Si dangling bond (backed by three C) with As in place of the Si near the interface of nitrided SiO2 on the polar faces of 4H-SiC, Si-face 4H-SiC(0001)/nitrided SiO$_{2}$ interface 1, 0.7 Å on the 4H-SiC side by DFT (r2SCAN) (remark: one site in one model; not checked against measurements) → passivation reaction energy (negative if exothermic) exchanging atoms with grey As and Si (Fermi level at mid-gap of 4H-SiC) 0.10 eV